formula	case	method	remark	result
low-density amorphous InGaZnO4 (5.53 g/cm³)	O atom (bonded to 1 In and 2 Ga; 3.76 Å from the defect) at interstitial H (charge -1; as a hydroxyl; nearest metals In at 2.6 Å, Ga at 2.6 Å, Ga at 3.1 Å, In at 3.3 Å and Ga at 3.4 Å)	r²SCAN	such values missed their lab check; a learned potential made the glass; metals trap two of the electrons, and in HSE06 such forms are almost never as stable as charge +1; the sign means little, as η is near 1	nuclear quadrupole coupling constant C_Q of ¹⁷O -5.22 MHz; asymmetry parameter of the nuclear quadrupole interaction 0.90
amorphous SiO2 with 4.1 OH per nm²	reaction [C6H4N3]* + RuO4 → [C6H4N3]O2RuO2* at a full inhibitor layer of benzotriazole (bound by benzotriazole + OH* → C6H4N3* + H2O; 2.1 per nm²), 1.45 nm² cell, gas at 10 Pa	transition-state theory on r2SCAN+rVV10	not checked against measurements; one patch of a glass that a learned potential made; the slab has a lower form; with estimated vibrations	Arrhenius activation energy of the surface reaction starting from the adsorbed state at 250 °C 0.72 eV; lg(A/s⁻¹) for the forward reaction of the adsorbed reactant, T = 250 °C 12.0; log10 of the rate constant from the adsorbed state in s⁻¹ at 250 °C 5.0; common logarithm of the rate coefficient for the reverse process (per second) at 250 °C 2.6; log10(r_fwd / s⁻¹) per site at 250 °C, reverse reaction neglected -1.0
pristine (-111) facet of monoclinic-phase HfO2	ordered monolayer of the sulfonic acid C8H18O3S (R-SO3H → RSO3* + H*, R = octyl, H* on a surface anion), 4.58 molecules per nm², 2 per cell	r2SCAN+rVV10 on rev-vdW-DF2 geometries	this kind of calculation missed its lab check; such changes were mostly too negative	work function change upon coating (vacuum level shift, no band bending) -0.61 eV
reaction Ru(C2H5)Cp(CO)2(g) + 6 H2(g) + NH3(g) → Ru(s) + HCN(g) + 2 CO(g) + 6 CH4(g)	-	optB88-vdW//rev-vdW-DF2	this method missed its lab check, putting depositions too far uphill	reaction energy (electronic) -2.59 eV; ΔG_rxn (200 °C, each gas at 1 bar) -3.14 eV; ΔG_rxn (300 °C, each gas at 1 bar) -3.38 eV; ΔG_rxn (400 °C, each gas at 1 bar) -3.60 eV